{"compound": "tetragonal Ru4Al3Si (ruthenium aluminum silicide)", "space_group": "P4/mmm", "method": "r2SCAN", "ΔHf [eV/atom]": -0.74}
{"compound": "tetragonal SrCdBi2 intermetallic", "space_group": "I4/mmm", "method": "r2SCAN+rVV10", "ΔHf [eV/atom]": -0.59}
{"compound": "triclinic Rb4SnSiTe6", "space_group": "P1", "method": "r2SCAN+rVV10", "ΔHf [eV/atom]": -0.81}
{"compound": "orthorhombic CsUPuO6 (cesium uranium plutonium oxide)", "space_group": "Imma", "method": "r2SCAN", "ΔHf [eV/atom]": -3.03}
{"compound": "monoclinic Mn2(SO4)3", "space_group": "C2/c", "method": "r2SCAN+U", "ΔHf [eV/atom]": -1.63, "measured": "Mn2(SO4)3 (phase not stated): formation enthalpy -666.9 kcal/mol (298 K)"}
{"compound": "tetragonal MgRhAs (magnesium rhodium arsenide)", "space_group": "P4/nmm", "method": "r2SCAN", "ΔHf [eV/atom]": -0.60}
{"compound": "hexagonal ZrH2Cl3", "space_group": "P6_3/mmc", "method": "r2SCAN+rVV10", "ΔHf [eV/atom]": -1.40}
{"compound": "tetragonal Co4IrGa5 intermetallic", "space_group": "P4/mmm", "method": "r2SCAN", "ΔHf [eV/atom]": -0.24}
{"compound": "cubic Sr6CeO8 (strontium cerium oxide)", "space_group": "Fm-3m", "method": "r2SCAN", "ΔHf [eV/atom]": -3.11}
{"compound": "orthorhombic ordered SrGa0.25Al0.75", "space_group": "Pmm2", "method": "r2SCAN", "ΔHf [eV/atom]": -0.28}
{"compound": "tetragonal Ca2CuSn intermetallic", "space_group": "P4/mmm", "method": "r2SCAN", "ΔHf [eV/atom]": -0.36}
{"compound": "hexagonal Y2PdSi3 (yttrium palladium silicide)", "space_group": "P6/mmm", "method": "r2SCAN", "ΔHf [eV/atom]": -0.96}